Formula  Symmetry  System  Method  Remark  Result  experiment
ordered Si0.5Ge0.5  Pm  Al substitutional on Si (AlSi) (site 4 of 4), 1 out of 16  DFT (LDA)  -  calculated highest occupied to lowest unoccupied eigenvalue gap 0.000 eV  -
InGaAlAs3  -  (010)-oriented film, approximately 10 Å in thickness, {100}-oriented in the parent tetragonal frame, antimony in place of the outermost arsenic  HSE06@PBE  -  calculated E_gap 0.9 eV  -
skippenite (Bi2Se2Te)  R-3m  sheet, 3 layers  r²SCAN+rVV10  -  electron band mass 0.11 m_0  -
WMoO6  Amm2  sheet, 2 layers  DFT (LDA)  doubtful  workfunction 8.3 eV  -
rock salt YBi(001)  Fm-3m  9.5 Å thick film  DFT-PBEsol  -  near-Fermi-level density of states (DOS, window half-width ≈ 0.2 eV) 0.145 states/eV per atom  -
MoVSSe3  P3m1  neutral V-on-Mo antisite, 24-atom cell, from the pure elements  DFT (LDA)  doubtful: it includes the strain energy of another functional's geometry  ΔE_f 0.1 eV  -
wurtzite MgO  P63mc  (11-20) surface, 5.0 Å film  DFT-PBEsol  -  electron affinity χ 2.6 eV  MgO (Fm-3m): electron affinity = 1 eV
InAlSbBi(11-20)  R3m  4.6 Å thick film  PBE+D3(BJ)  -  E_vac − E_VBM 4.5 eV  -
CuTi2S4  I4_1/amd  Sn substitutional on Ti (SnTi), 1 out of 8  DFT-PBEsol  -  near-Fermi-level density of states (DOS, window half-width ≈ 0.4 eV) 0.398 states/eV per atom  -
Zn6SeSTe4  C2  -  HSE06@PBE  -  calculated E_gap 2.0 eV  -
CrBr3  R-3  sheet, 2 layers  DFT-HSE06  doubtful: the step to a band edge, which was taken from another method's bands, may not hold here  E_vac − E_VBM 7.4 eV  -
NiAgAl2(11-20)  R3m  4.3 Å thick film  DFT-PBE  doubtful  near-Fermi-level density of states (DOS, window half-width ≈ 0.2 eV) 0.691 states/eV per atom  -
InP(110)  -  10.5 Å thick film  DFT-PBEsol  -  E_vac − E_VBM 5.3 eV  ionisation energy = 5.69 eV ((110) face, photothreshold)
BiSb3Se6  -  isolated sheet  DFT-HSE06  -  calculated E_gap 1.0 eV  -
Na2Zn3Te4  P-43m  neutral Na vacancy (site 1 of 2), 36-atom cell  DFT-PBEsol  -  mean radial displacement of the defect's first coordination shell (positive outward) -0.379 angstrom; greatest distance moved by any host atom 0.379 angstrom  -
BaCdSbF  P4/nmm  (100) surface, 7.0 Å film  DFT-PBE  -  surface formation energy 0.5 J/m2  -